formula & space group & system & method & remark & defect formation energy [eV] \\
\hline
ScAgGe & P31m & neutral Ag-on-Ge antisite (next to 3 Ag and 6 Sc), 27-atom cell, from the pure elements & r2SCAN+D3(BJ)-ATM & doubtful: it includes the strain energy of another functional's geometry & 2.30 \\
ZrTiSi2 & P21/m & neutral Si vacancy (next to 2 Si, 3 Ti and 4 Zr), 32-atom cell, from the pure elements & PET-MAD-S 1.6 (machine-learned potential) & - & 2.39 \\
AuSnY & P6_3mc & neutral missing gold atom, 36-atom cell, from the pure elements & PBEsol & - & 1.70 \\
ordered SnS1.5Se0.5 & P-1 & neutral sulfur self-interstitial, 24-atom cell, from the pure elements & PBE+D3(BJ) & - & 1.29 \\
Al2InN2P & P3m1 & neutral phosphorus-on-nitrogen antisite defect (next to 1 Al), 24-atom cell, from the pure elements & LAK & doubtful: it includes the strain energy of another functional's geometry & 2.27 \\
ordered W0.5Mo0.5Si2 & P2 & neutral missing tungsten atom (site 1 of 3), 36-atom cell, from the pure elements & PBE & - & 2.26 \\
YCuAs2 & P4/nmm & neutral Y vacancy, 32-atom cell, from the pure elements & PBEsol & - & 4.97 \\
HfPtSe2Te2 & P3m1 & neutral missing platinum atom, 24-atom cell, from the pure elements & rVV10 & - & 2.95 \\
Al4N3P & Pm & neutral missing aluminum atom (site 4 of 4), under +1.5% of biaxial strain in the (001) plane (on the ordered crystal's own axes), 32-atom cell, from the pure elements & MS2 & doubtful: it includes the strain energy of another functional's geometry & 6.54 \\
ordered In0.5Ga0.5Se & P4/mmm & neutral missing indium atom, 32-atom cell, from the pure elements & r2SCAN & doubtful: it includes the strain energy of another functional's geometry & -0.26 \\
ordered Ge0.25Si0.75 & P3m1 & neutral missing germanium atom, under -1.5% of biaxial strain in the (0001) plane, 36-atom cell, Si-rich & PBE & - & 3.06 \\
wurtzite SZn & - & neutral missing zinc atom, under -0.5% of biaxial strain in the (0001) plane, 36-atom cell, Zn-rich & PET-OMat-S (machine-learned potential) & - & 4.04 \\
H2KO3PS & Cm & neutral missing oxygen atom (next to 1 H), 32-atom cell, from the pure elements & PBEsol & - & 3.69 \\
Ge3N8SiSn2 & Cm & neutral missing nitrogen atom (site 5 of 6), 28-atom cell, from the pure elements & optB88-vdW & doubtful: it includes the strain energy of another functional's geometry & 1.87 \\
BiO3Ru & R3c & neutral ruthenium-on-bismuth antisite defect, 30-atom cell, from the pure elements & PBEsol & - & 2.12 \\
Si11Sn & R3 & neutral missing silicon atom (site 2 of 7), 24-atom cell, Si-rich & PBE & doubtful: it includes the strain energy of another functional's geometry & 2.52 \\
NiO & R-3m & neutral missing oxygen atom, 28-atom cell, O-rich & AM05 & doubtful: it includes the strain energy of another functional's geometry & 2.21 \\
NbTi5 & P6/mmm & neutral titanium-on-niobium antisite defect, 36-atom cell, Ti-rich & PET-MAD-S 1.6 (machine-learned potential) & - & -0.09 \\
CdSeTeZn & R3m & neutral cadmium-on-tellurium antisite defect, 28-atom cell, from the pure elements & PBEsol & - & 3.58 \\
MoS2Se2Ta & P-6m2 & neutral missing molybdenum atom, 24-atom cell, from the pure elements & r2SCAN+rVV10 & doubtful: it includes the strain energy of another functional's geometry & 5.50 \\
rock-salt TaC & Fm-3m & neutral N interstitial, 32-atom cell, Ta-rich & PBE & - & 4.07 \\
spinel CdIn2O4 & Fd-3m & neutral Cd vacancy, 28-atom cell, from the pure elements & MACE-MPA-0 (machine-learned potential) & - & 4.69 \\
CdSSeZn & Pmm2 & neutral missing sulfur atom, under +0.75% of biaxial strain in the (100) plane ({100} on the underlying tetragonal axes), 32-atom cell, from the pure elements & revPBE+D3(BJ) & doubtful: it includes the strain energy of another functional's geometry & 3.11 \\
Ge3N8Si2Sn & Pm & neutral missing germanium atom (site 2 of 3), 28-atom cell, from the pure elements & PW91 & doubtful: it includes the strain energy of another functional's geometry & 8.45 \\